Fe3Co5 in I4/mmm by AM05 (remark: doubtful: it includes the strain energy of another functional's geometry) → ΔE_mix vs. Fm-3m Fe and Fm-3m Co 12.95 meV per atom